MoSTe (space group R3m) / DFT-LDA (remark: without LO-TO splitting) / highest-frequency Γ mode without LO–TO splitting 419 cm-1
ordered In₀.₂₅Ga₀.₇₅Se (space group P3m1) / PET-MAD-S 1.6+D3(BJ) (machine-learned potential) (remark: without LO-TO splitting) / highest-frequency Γ mode without LO–TO splitting 298 cm-1
Sr₂AgInO₄ (space group P4/mmm) / SevenNet-0 (machine-learned potential) (remark: without LO-TO splitting) / highest-frequency Γ mode without LO–TO splitting 709 cm-1
SnTi2N2O (space group I4mm) / DFT (PBEsol) (remark: without LO-TO splitting) / highest-frequency Γ mode without LO–TO splitting 608 cm-1
AgCu₂Al (space group F4̄3m) / PET-MAD-S 1.6 (machine-learned potential) (remark: without LO-TO splitting) / highest-frequency Γ mode without LO–TO splitting 264 cm-1
IrRh₂Al (space group P4/mmm) / PET-OMat-S (machine-learned potential) (remark: without LO-TO splitting) / highest-frequency Γ mode without LO–TO splitting 319 cm-1
Hf₅ZrN₆ (space group P6̄m2) / MACE-MPA-0 (machine-learned potential) (remark: without LO-TO splitting) / highest-frequency Γ mode without LO–TO splitting 588 cm-1
LiCdBi (space group F4̄3m) / vdW-DF-cx (remark: without LO-TO splitting) / highest-frequency Γ mode without LO–TO splitting 190 cm-1